Calculated properties

## rutile germania, (0 0 1) surface, thickness t = 7.2 Å
DFT-r2SCAN results
average nearest-neighbor distance: 1.825 Å
extent of the slab's atomic coordinates along the surface normal: 6.060 Å
closest atom–atom distance: 1.784 Å

## monoclinic ordered Hf0.5Ti0.5O2 in P2/c, (0 0 1) surface, thickness t = 7.6 Å
DFT-PBE results
average nearest-neighbor distance: 1.914 Å
extent of the slab's atomic coordinates along the surface normal: 6.787 Å
closest atom–atom distance: 1.790 Å

## tetragonal NiZr2 in I4/mcm, (1 0 1) surface, thickness t = 8.0 Å
DFT-PBEsol results
average nearest-neighbor distance: 2.587 Å
extent of the slab's atomic coordinates along the surface normal: 6.564 Å
closest atom–atom distance: 2.524 Å

## tetragonal As2Ga2InP in I-4m2, (1 0 0) surface, thickness t = 4.0 Å
DFT-PBEsol results
average nearest-neighbor distance: 2.387 Å
extent of the slab's atomic coordinates along the surface normal: 4.074 Å
closest atom–atom distance: 2.277 Å

## NbAs2 in C2/m, (100) surface, 4.0 Å film
DFT (LDA) results
average nearest-neighbor distance: 2.523 Å
extent of the slab's atomic coordinates along the surface normal: 3.246 Å
closest atom–atom distance: 2.494 Å

## tetragonal Co2Si2Zr in I4/mmm, (1 0 0) surface, thickness t = 7.4 Å
DFT-PBEsol results
average nearest-neighbor distance: 2.320 Å
extent of the slab's atomic coordinates along the surface normal: 5.840 Å
closest atom–atom distance: 2.187 Å

## ZrTiSi4 in Amm2, (010) surface, 3.6 Å film
DFT-PBEsol results
average nearest-neighbor distance: 2.436 Å
extent of the slab's atomic coordinates along the surface normal: 2.750 Å
closest atom–atom distance: 2.358 Å

## MnP-type nickel monosilicide, (1 0 0) surface, thickness t = 7.6 Å
DFT-PBEsol results
average nearest-neighbor distance: 2.263 Å
extent of the slab's atomic coordinates along the surface normal: 6.622 Å
closest atom–atom distance: 2.230 Å